Calculated properties

Within r²SCAN+rVV10, C10H15N5O2 (#2) is found to have a hole band mass in a direction inclined at 12° to [001] of 2.7 m_e, a hole mass 12° off the (010) normal of 3.7 m_e and a hole band mass in a direction inclined at 12° to [100] of 7.5 m_e.

KIn3Cl6 (#14) was studied in r²SCAN+rVV10, where its hole mass 2° off the bc-plane normal equals 3.8 m_e and its hole effective mass perpendicular to that direction equals 2.7 m_e.

Within r²SCAN+U, Li4MnVW2O12 (#1) is found to have a hole mass m_h at 4 degrees from [110] of 11 m_e and a hole mass m_h at 8 degrees from [1−10] of 13 m_e.

Within r²SCAN+rVV10, alumohydrocalcite (CaAl2(CO3)2(OH)4·4H2O) is found to have a hole effective mass along the a axis of 3.4 m_e and a hole effective mass m_h* at 4° from [010] of 32 m_e.

K3SeF7 (#127) was studied in DFT-r2SCAN, where its hole effective mass in the ab plane equals 37 m_e and its effective hole mass along the crystallographic c axis equals 3.0 m_e.

NaPuSiS4 (P-1) was studied in DFT-r2SCAN, where its hole effective mass along b equals 12 m_e and its hole band mass in a direction inclined at 6° to [100] equals 46 m_e.

AsPS3 (#46) was studied in r²SCAN+rVV10, where its hole effective mass along b equals 0.32 m_e, its effective hole mass along the crystallographic c axis equals 5.9 m_e and its hole effective mass along the a axis equals 21 m_e.

Within DFT-r2SCAN, LaMg2H7 (#92) is found to have a hole effective mass in the ab plane of 2.2 m_e and an effective hole mass along the crystallographic c axis of 0.73 m_e.

CdI2 (#166) was studied in r²SCAN+rVV10, where its hole effective mass in the ab plane equals 1.1 m_e and its effective hole mass along the crystallographic c axis equals 3.1 m_e.

Within DFT-r2SCAN, AgNb3O8 (#8) is found to have a hole effective mass along b of 3.4 m_e and an effective hole mass along the crystallographic c axis of 5.1 m_e.

Fr4MnSb2Cl12 (#166) was studied in r²SCAN+U+rVV10, where its hole effective mass in the ab plane equals 1.0 m_e and its effective hole mass along the crystallographic c axis equals 32 m_e.

Within r²SCAN+rVV10, GaTeCl (#58) is found to have an effective hole mass along the crystallographic c axis of 0.20 m_e, a hole effective mass along the a axis of 0.89 m_e and a hole effective mass along b of 2.7 m_e.

Ba2Lu2O5 (#123) was studied in DFT-r2SCAN, where its hole effective mass in the ab plane equals 1.2 m_e.

Within r²SCAN+rVV10, XeF3 (#14) is found to have a hole effective mass along b of 9.5 m_e, a hole mass 7° off the ab-plane normal of 10 m_e and a hole band mass in a direction inclined at 7° to [100] of 33 m_e.

Within r²SCAN+rVV10, K4V2S7 (#12) is found to have a hole mass 22° off the ab-plane normal of 0.34 m_e, a hole effective mass along b of 1.1 m_e and a hole mass m_h at 8 degrees from [10−1] of 4.8 m_e.

KCmTe2 (#166) was studied in r²SCAN+rVV10, where its hole effective mass in the ab plane equals 0.44 m_e and its effective hole mass along the crystallographic c axis equals 2.6 m_e.

Within r²SCAN+rVV10, CsLi2Cd2Cl7 (#139) is found to have a hole effective mass in the ab plane of 1.2 m_e and an effective hole mass along the crystallographic c axis of 17 m_e.

Within r²SCAN+rVV10, PbCu(SO4)(OH)2 (P21/m) is found to have a hole effective mass along b of 1.0 m_e and a hole effective mass along the a axis of 6.8 m_e.

Within DFT-r2SCAN, K3Na2LiTeO6 (#9) is found to have a hole band mass in a direction inclined at 19° to [100] of 5.1 m_e, a hole mass 19° off the ab-plane normal of 12 m_e and a hole effective mass along b of 39 m_e.

Ga2SiF6 (#58) was studied in DFT-r2SCAN, where its effective hole mass along the crystallographic c axis equals 2.3 m_e, its hole effective mass along b equals 5.5 m_e and its hole effective mass along the a axis equals 23 m_e.

NaLaSe2 (#166) was studied in r²SCAN+rVV10, where its hole effective mass in the ab plane equals 2.0 m_e and its effective hole mass along the crystallographic c axis equals 0.82 m_e.

Within r²SCAN+rVV10, Sr(ClO4)2·9H2O (#63) is found to have a hole effective mass along the a axis of 13 m_e, a hole effective mass along b of 24 m_e and an effective hole mass along the crystallographic c axis of 24 m_e.

Ba2SrAl2As4 (#12) was studied in r²SCAN+rVV10, where its hole band mass in a direction inclined at 10° to [001] equals 0.38 m_e, its hole effective mass along b equals 0.77 m_e and its hole mass 10° off the bc-plane normal equals 1.2 m_e.

Within r²SCAN+rVV10, Tl(NH3)2F (#15) is found to have a hole effective mass along b of 0.80 m_e, a hole mass 12° off the bc-plane normal of 1.5 m_e and a hole band mass in a direction inclined at 12° to [001] of 6.0 m_e.